Computed values

[GGA-PBEsol] Heusler TiCo2Sn in Fm-3m, Ni_{Co}, with 12.5% nickel: a-axis length = 6.007 Å, ⟨d⟩ from the doped site to its 8 NNs = 2.600 Å, volumetric strain based on volume per atom = 0.141 %
[PBE+D3(BJ)] Mg3Sb2 in C2/m, neutral Va_{Sb}, (10-10) biaxial strain ε = -2%, 30-atom cell, Mg-rich limit (remark: doubtful: it includes the strain energy of another functional's geometry): energy of formation = 1.42 eV
[GGA-PBE] TaP in I4_1md: elastic stiffness constant C44 = 116.2 GPa, Poisson's ratio (Voigt–Reuss–Hill average) = 0.247, polycrystalline P-wave velocity = 5.795 km s⁻¹, transverse acoustic velocity vT in polycrystalline form = 3.360 km s⁻¹, elastic Debye temperature θD = 441.7 K
[MACE-MPA-0 (machine-learned potential)] Li2ClF in P4/mmm (remark: doubtful: the cell and its end members may not have kept one structure): mixing enthalpy with respect to Fm-3m LiF and Fm-3m LiCl = 170.1 meV per atom